Computed values

Calculations on tetragonal Sr$_{2}$LiAuO$_{4}$ (No. 123) with MS2 (remark: doubtful: it includes the strain energy of another functional's geometry) yield a formation energy of -1.9 eV/atom.
With PET-OMAD-S (machine-learned potential), we obtain for Ti6AlSn (Pmm2) a formation energy of -0.3 eV/atom.
With r²SCAN, we obtain for HfCuLa$_{3}$S$_{7}$ (P6$_{3}$) (remark: doubtful: it relaxed to a cell whose proportions differ from the given one's by over 8%) an elastic Debye temperature of 221.1 K.
With r2SCAN+D3(BJ), we obtain for C$_{9}$H$_{8}$ClNO$_{3}$ (P$\bar{1}$) (at 3 gigapascals) an electron effective mass of 2.26 m_e.